{"compound": "La3IrAu", "space_group": "Cmcm", "system": "neutral Ir-on-La antisite (4-fold site), 30-atom cell, from the pure elements", "method": "HSE06", "remark": "doubtful: it includes the strain energy of another functional's geometry", "formation energy [eV]": 2.72}
{"compound": "tantalum chromium carbide Ta4Cr2C3", "space_group": "P3m1", "system": "Hf_Ta (site 4 of 4), 1 in 16", "method": "PET-OMat-S (machine-learned potential)", "substitution energy [eV]": 0.17}
{"compound": "titanium molybdenum nitride Ti4MoN4", "space_group": "I4/m", "system": "(001) surface plane, 8.4 Å film", "method": "HSE06", "computed band gap [eV]": 0.00}
{"compound": "TiMoSiC3", "space_group": "P3m1", "system": "N substituting for C (site 1 of 6), 1 in 18", "method": "PBEsol+DMFT", "largest lasting moment of a d shell in the paramagnet [μB]": 0.128, "largest instantaneous moment of a d shell [μB]": 1.747}
{"compound": "Zn3S2Te", "space_group": "Imm2", "method": "SevenNet-0 (machine-learned potential)", "volume [Å³/atom]": 23.1}
{"compound": "ordered W0.5Mo4.5Ge3", "space_group": "C2", "system": "vanadium-for-molybdenum substitution (6-fold site), 1 in 18", "method": "WC", "density of states within about 0.4 eV of the Fermi level [states/eV per atom]": 0.669}
{"compound": "Pt3In intermetallic", "space_group": "C2/m", "system": "neutral V_Pt (site 3 of 3), 32-atom cell", "method": "PBEsol", "remark": "doubtful: it relaxed to a cell whose proportions differ from the given one's by over 8%", "density of states within about 0.4 eV of the Fermi level [states/eV per atom]": 0.611}
{"compound": "YAgHfS4", "space_group": "Imma", "system": "neutral S-on-Hf antisite, 28-atom cell, from the pure elements", "method": "TPSS", "remark": "doubtful: it includes the strain energy of another functional's geometry", "formation energy [eV]": 7.30}